Computed values

Compound  Symmetry  Method  Minimum nearest-neighbour distance for W [Å]
monoclinic WO₃  P2₁/c, #14  PBEsol  1.789